DFT results

Compound	Symmetry	Functional	Remark	Magnetic moment per atom [μB/atom]
Sr2GaOsO6	No. 166	r²SCAN+rVV10	-	0.30
TlAgCdTe2	No. 119	r²SCAN+rVV10	-	0.00
La2MnO4	Cmce	r²SCAN+U	-	0.00
Fe2Ge2O7	C2/m	r2SCAN	-	0.00
HgAuI3	No. 98	PBE	-	0.00
orthorhombic NdVO3	-	r²SCAN+U	4f moments left out	0.00
SrCaMn2Ge2	No. 99	r2SCAN	-	0.00
NaGaGe	No. 194	r2SCAN	-	0.00
TaIr3	No. 223	PBE	-	0.00
Fe6ZnGa	No. 225	r2SCAN	-	1.89
GdCu4In	No. 216	r²SCAN+rVV10	-	0.00
Ag2MnTe2	No. 9	r²SCANh	-	0.00
Ca4Ni3C5	No. 12	r2SCAN	-	0.00
NaFeNbO4	No. 8	r²SCAN+U	-	0.00
NaTiBr4	P21/c	r²SCAN+rVV10	the magnetic order is undecided	0.17
Mg3Sb2	P-3m1	HSEsol	-	0.00